Simulation summary

1. keithconnite (Pd20Te7), Ag on the Pd site (site 3 of 4), 1 out of 20: r2SCAN (remark: doubtful: the result may have an error that comes from the set-up or the analysis) ⟨d⟩ from the doped site to its 10 NNs 2.929 Å
2. C40 chromium disilicide (P6_222, hexagonal), Te on the Cr site, dopant: Te, 16.7%: r2SCAN ⟨d⟩ from the doped site to its 10 NNs 3.323 Å, change in average atomic volume 20.18 %
3. TlSe-type InGaTe2 (I4/mcm), Rh substituting for In, 1 in 8: r2SCAN (remark: doubtful: the cell's symmetry or starting geometry may have kept it from a lower structure) ⟨d⟩ from the doped site to its 10 NNs 3.393 Å